Calculated properties

| formula | space group | case | functional | remark | result | observed |
|---|---|---|---|---|---|---|
| ZrSnO4 | Cmmm | 1 + 1 superlattice | DFT (r2SCAN) | - | mass per unit volume 6.056 g/cm³; average nearest-neighbour interatomic distance 2.074 Å; a 6.799 Å; length of lattice vector b 6.866 Å; c-axis lattice parameter 3.218 Å; average nearest-neighbor distance around Sn (CN = 6) 2.076 Å | - |
| BiSb3 | R-3m | - | DFT (r2SCAN) | - | mass per unit volume 7.142 g/cm³; average nearest-neighbour interatomic distance 2.931 Å; a 8.776 Å; c-axis lattice parameter 12.01 Å; mean distance between the bismuth site and the 3 closest atoms 3.008 Å | - |
| trigonal SbSeI | P3m1, no. 156 | - | rev-vdW-DF2 | - | mass per unit volume 5.548 g/cm³; average nearest-neighbour interatomic distance 2.941 Å; a 4.129 Å; c-axis lattice parameter 6.641 Å; mean distance between the iodine site and the 3 closest atoms 3.196 Å | SbSeI (Pnma): density 5.88 g/cm³ (298 K, X-ray) |
| trigonal Ba3Ga3Ge2SbO14 | P321, no. 150 | - | hybrid DFT (HSE06) | - | mass per unit volume 5.485 g/cm³; average nearest-neighbour interatomic distance 1.912 Å; a 8.633 Å; c-axis lattice parameter 5.216 Å; mean distance between the barium site and the 8 closest atoms 2.802 Å | - |
| orthorhombic CsRbLi2Hg2Se4 | Cmm2, no. 35 | - | DFT (r2SCAN) | - | mass per unit volume 5.263 g/cm³; average nearest-neighbour interatomic distance 2.742 Å; a 6.336 Å; length of lattice vector b 14.78 Å; c-axis lattice parameter 6.399 Å; mean distance between the selenium site and the 3 closest atoms 2.586 Å | - |
| cubic Pb3SnO | Pm-3m, no. 221 | - | DFT (r2SCAN) | - | mass per unit volume 9.794 g/cm³; average nearest-neighbour interatomic distance 2.730 Å; a 5.043 Å; mean distance between the lead site and the 2 closest atoms 2.521 Å | - |
| cubic NiAlGe | F-43m, no. 216 | under uniaxial strain of +0.8% in the [110] direction | DFT (r2SCAN) | - | mass per unit volume 5.998 g/cm³; average nearest-neighbour interatomic distance 2.420 Å; shortest Ni nearest-neighbour distance 2.420 Å; maximum distance from Ni to its first-shell neighbors 2.428 Å; mean transverse normal strain -0.224 % | - |
| tetragonal Ti2Co | I4/mcm, no. 140 | - | DFT (r2SCAN) | - | mass per unit volume 5.815 g/cm³; average nearest-neighbour interatomic distance 2.515 Å; a 5.841 Å; c-axis lattice parameter 5.178 Å; mean distance between the titanium site and the 15 closest atoms 2.939 Å | - |
| monoclinic LaNi2B2 | C2/c, no. 15 | - | DFT (r2SCAN) | - | mass per unit volume 7.035 g/cm³; average nearest-neighbour interatomic distance 2.087 Å; a 8.644 Å; length of lattice vector b 5.636 Å; c-axis lattice parameter 6.746 Å; lattice parameter β (conventional cell) 127.0 degrees | - |
| triclinic Li2ReBr4Cl2 | P-1, no. 2 | - | r²SCAN+rVV10 | not the ground state | mass per unit volume 4.509 g/cm³; average nearest-neighbour interatomic distance 2.475 Å; a 6.410 Å; length of lattice vector b 6.439 Å; c-axis lattice parameter 7.078 Å; average nearest-neighbor distance around Cl (CN = 3) 2.481 Å | - |
| triclinic Ru2O2IBr3 | P1, no. 1 | - | r²SCAN+rVV10 | - | mass per unit volume 5.793 g/cm³; average nearest-neighbour interatomic distance 2.207 Å; a 3.677 Å; length of lattice vector b 6.722 Å; c-axis lattice parameter 7.565 Å; mean distance between the ruthenium site and the 2 closest atoms 1.839 Å | - |
| Sc4ZrTiIn6 | I4/mmm | - | DFT (r2SCAN) | - | mass per unit volume 6.431 g/cm³; average nearest-neighbour interatomic distance 3.111 Å; a 4.442 Å; c-axis lattice parameter 26.38 Å; mean distance between the zirconium site and the 12 closest atoms 3.108 Å | - |